Computed values

r²SCAN gives an O atom (bonded to 3 Ga; 3.70 Å from the defect) at an O vacancy (charge 0; the missing O was bonded to 3 Ga; nearest metals Ga at 1.4 Å, Ga at 1.8 Å, Ga at 2.2 Å, Ga at 2.8 Å and Ga at 3.0 Å) in a-Ga2O3 (remark: not checked against measurements; a learned potential made the glass; with the core hole its sign may differ) an O 1s binding energy shift without final-state effects, relative to the O average in the defect-free film of -0.22 eV and an O 1s binding energy shift in the initial-state approximation, relative to the same atom without the defect of 0.15 eV.
r²SCAN gives an O atom (bonded to 4 In; 3.32 Å from the defect) at an O vacancy (charge 0; the missing O was bonded to 3 In; nearest metals In at 1.6 Å, In at 2.0 Å, In at 2.1 Å, Zn at 3.6 Å and Zn at 3.6 Å) in amorphous In-Zn mixed oxide with a molar In-to-Zn ratio of 2:1 (remark: not checked against measurements; a learned potential made the glass; with the core hole its sign may differ) an O 1s binding energy shift without final-state effects, relative to the O average in the defect-free film of 0.04 eV and an O 1s binding energy shift in the initial-state approximation, relative to the same atom without the defect of 0.05 eV.
r²SCAN predicts that an O atom (bonded to 4 In; 3.37 Å from the defect) at an O vacancy holding one H (charge -1; as H on metal; the missing O was bonded to 2 Ga; nearest metals Ga at 1.4 Å, Ga at 1.7 Å, Ga at 2.6 Å, In at 2.9 Å and In at 3.5 Å) in amorphous In-Ga mixed oxide with a molar In-to-Ga ratio of 1:2 (remark: not checked against measurements; a learned potential made the glass; metals trap two of the electrons, and in HSE06 such forms are almost never as stable as charge +1; without the cell's charged background, about 0.2 eV higher per unit of positive charge; with the core hole its sign may differ) has an O 1s binding energy shift without final-state effects, relative to the O average in the defect-free film of -0.01 eV and an O 1s binding energy shift in the initial-state approximation, relative to the same atom without the defect of -0.11 eV.
r²SCAN predicts that an O atom (bonded to 2 In and 1 Ga; 3.93 Å from the defect) at interstitial H (charge +1; as a hydroxyl; nearest metals In at 2.5 Å, In at 2.5 Å, In at 2.8 Å, In at 3.0 Å and In at 3.1 Å) in amorphous In-Ga mixed oxide with a molar In-to-Ga ratio of 2:1 (remark: not checked against measurements; a learned potential made the glass; without the cell's charged background, about 0.2 eV higher per unit of positive charge; with the core hole its sign may differ) has an O 1s binding energy shift without final-state effects, relative to the O average in the defect-free film of -0.25 eV and an O 1s binding energy shift in the initial-state approximation, relative to the same atom without the defect of 0.29 eV.
r²SCAN gives an O atom (bonded to 2 In, 1 Ga and 1 Zn; to 1 In, 1 Ga and 1 Zn without the defect; 3.68 Å from the defect) at an O vacancy holding one H (charge -1; as H on metal; the missing O was bonded to 1 In, 1 Ga and 1 Zn; nearest metals Zn at 1.9 Å, Ga at 1.9 Å, In at 2.2 Å, Ga at 3.2 Å and In at 3.7 Å) in amorphous indium gallium zinc oxide with an atomic ratio of In:Ga:Zn = 3:2:1 (remark: not checked against measurements; a learned potential made the glass; metals trap two of the electrons, and in HSE06 such forms are almost never as stable as charge +1; without the cell's charged background, about 0.2 eV higher per unit of positive charge; with the core hole its sign may differ) an O 1s binding energy shift without final-state effects, relative to the O average in the defect-free film of 0.52 eV and an O 1s binding energy shift in the initial-state approximation, relative to the same atom without the defect of 0.12 eV.
r²SCAN gives an O atom (bonded to 4 In; 3.74 Å from the defect) at an O vacancy holding one H (charge +1; as H on metal; the missing O was bonded to 1 In, 1 Ga and 1 Zn; nearest metals Ga at 1.8 Å, Zn at 2.0 Å, In at 2.2 Å, In at 3.3 Å and In at 3.7 Å) in amorphous indium gallium zinc oxide with an atomic ratio of In:Ga:Zn = 10:1:1 (remark: not checked against measurements; a learned potential made the glass; the structure isn't a minimum in HSE06; without the cell's charged background, about 0.2 eV higher per unit of positive charge; with the core hole its sign may differ) an O 1s binding energy shift without final-state effects, relative to the O average in the defect-free film of 0.27 eV and an O 1s binding energy shift in the initial-state approximation, relative to the same atom without the defect of 0.02 eV.
r²SCAN gives an O atom (bonded to 4 Zn; to 5 Zn without the defect; 2.79 Å from the defect) at an O vacancy (charge +2; the missing O was bonded to 1 Ga and 3 Zn; nearest metals Zn at 2.0 Å, Zn at 2.1 Å, Zn at 2.1 Å, Ga at 2.5 Å and Zn at 3.2 Å) in amorphous indium gallium zinc oxide with an atomic ratio of In:Ga:Zn = 1:3:6 (remark: not checked against measurements; a learned potential made the glass; without the cell's charged background, about 0.2 eV higher per unit of positive charge; with the core hole its sign may differ) an O 1s binding energy shift without final-state effects, relative to the O average in the defect-free film of -0.26 eV and an O 1s binding energy shift in the initial-state approximation, relative to the same atom without the defect of -0.09 eV.
r²SCAN gives an O atom (bonded to 1 In and 3 Zn; 1.69 Å from the defect) at interstitial H (charge +1; as a hydroxyl; nearest metals Zn at 2.4 Å, Zn at 2.4 Å, Zn at 2.5 Å, Zn at 2.6 Å and Zn at 2.7 Å) in amorphous In-Zn oxide (In:Zn = 1:5) (remark: not checked against measurements; a learned potential made the glass; includes a lasting rearrangement of the glass; without the cell's charged background, about 0.2 eV higher per unit of positive charge; with the core hole its sign may differ) an O 1s binding energy shift without final-state effects, relative to the O average in the defect-free film of 0.03 eV and an O 1s binding energy shift in the initial-state approximation, relative to the same atom without the defect of 0.01 eV.
r²SCAN gives an O atom (bonded to 1 Ga and 2 Zn; 3.00 Å from the defect) at an O vacancy holding one H (charge -1; as H on metal; the missing O was bonded to 1 Ga and 3 Zn; nearest metals Zn at 1.6 Å, Zn at 2.2 Å, Zn at 2.2 Å, Ga at 2.3 Å and Zn at 3.3 Å) in amorphous Ga-Zn mixed oxide with a molar Ga-to-Zn ratio of 1:5 (remark: not checked against measurements; a learned potential made the glass; it may ionize in a larger cell; metals trap two of the electrons, and in HSE06 such forms are almost never as stable as charge +1; without the cell's charged background, about 0.2 eV higher per unit of positive charge; with the core hole its sign may differ) an O 1s binding energy shift without final-state effects, relative to the O average in the defect-free film of -0.61 eV and an O 1s binding energy shift in the initial-state approximation, relative to the same atom without the defect of 0.25 eV.
r²SCAN gives an O atom (bonded to 2 In and 2 Zn; 3.35 Å from the defect) at an O vacancy holding one H (charge +1; as H on metal; the missing O was bonded to 2 In and 2 Zn; nearest metals Zn at 1.9 Å, In at 2.0 Å, Zn at 2.3 Å, In at 2.4 Å and Zn at 3.3 Å) in amorphous In-Zn mixed oxide with a molar In-to-Zn ratio of 1:2 (remark: not checked against measurements; a learned potential made the glass; without the cell's charged background, about 0.2 eV higher per unit of positive charge; with the core hole its sign may differ) an O 1s binding energy shift without final-state effects, relative to the O average in the defect-free film of 0.11 eV and an O 1s binding energy shift in the initial-state approximation, relative to the same atom without the defect of -0.16 eV.
r²SCAN predicts that an O atom (bonded to 3 In; 3.02 Å from the defect) at an O vacancy (charge +2; the missing O was bonded to 1 In and 2 Zn; nearest metals In at 2.2 Å, Zn at 2.7 Å, Zn at 2.8 Å, Zn at 2.8 Å and Zn at 3.0 Å) in amorphous In-Ga-Zn oxide (In:Ga:Zn = 5:1:6) (remark: not checked against measurements; a learned potential made the glass; includes a lasting rearrangement of the glass; without the cell's charged background, about 0.2 eV higher per unit of positive charge; with the core hole its sign may differ) has an O 1s binding energy shift without final-state effects, relative to the O average in the defect-free film of -0.51 eV and an O 1s binding energy shift in the initial-state approximation, relative to the same atom without the defect of -0.17 eV.
r²SCAN gives an O atom (bonded to 2 Ga and 1 Zn; 3.78 Å from the defect) at interstitial H (charge +1; as a hydroxyl; nearest metals Zn at 2.3 Å, Zn at 2.4 Å, Ga at 2.5 Å, Zn at 2.8 Å and Zn at 3.0 Å) in amorphous Ga-Zn mixed oxide with a molar Ga-to-Zn ratio of 1:2 (remark: not checked against measurements; a learned potential made the glass; without the cell's charged background, about 0.2 eV higher per unit of positive charge; with the core hole its sign may differ) an O 1s binding energy shift without final-state effects, relative to the O average in the defect-free film of -0.14 eV and an O 1s binding energy shift in the initial-state approximation, relative to the same atom without the defect of -0.13 eV.